compound; space group; case; functional; remark; electron work function [eV]
TiNbSi4; F222; (110) surface, 8.3 Å film; DFT (PBEsol); -; 4.27
(11-20)-oriented rhombohedral YHfP2 surface; R-3m; 7.6 Å film; DFT (LDA); -; 3.98
Zr3Ru2NiGa3; P-62m; (10-10) surface, 12.3 Å film; optPBE-vdW; -; 4.16
(11-20)-oriented hexagonal Nb4AgSnC2 surface; P-6m2; 6.3 Å film; r²SCAN+D3(BJ); -; 3.71
(100)-oriented tetragonal W4Mo surface; I4/m; 7.0 Å film; r²SCAN+rVV10; -; 4.36
(110)-oriented tetragonal HfTiCu surface; P4/nmm; 8.6 Å film; DFT (LDA); -; 3.64
YZrCu2Ga2; P-6m2; (11-20) surface, 6.4 Å film; DFT (PBEsol); -; 4.17
ZrIr2In; I4/mmm; (100) surface, 8.6 Å film; DFT (PBEsol); -; 4.23
(100)-oriented orthorhombic YGa4 surface; Imma; 8.8 Å film; DFT (PBEsol); -; 3.99
(100)-oriented tetragonal V8Ir surface; I4/mmm; 8.9 Å film; DFT (PBEsol); -; 4.09
LaPtPdIn; -; (10-10)-oriented slab, about 8 Å thick, with Ce for the outermost La; DFT (PBEsol); -; 3.67
(11-20)-oriented trigonal Y2CuAl3 surface; P3m1; 8.9 Å film; hybrid DFT (HSE06); -; 3.91
(0001)-oriented rhombohedral Sc4RhNi2 surface; R-3m; 7.2 Å film; hybrid DFT (HSE06); -; 2.75
(311)-oriented L12 Pt3In surface; Pm-3m; 4.8 Å film; r²SCAN+SOC; -; 4.84
TaNbGe4; C2/m; (110) surface, 9.4 Å film; HSE12+SOC; -; 4.80
(010)-oriented monoclinic CoMnS3 surface; P21/m; 8.2 Å film; DFT (r2SCAN); doubtful; 5.41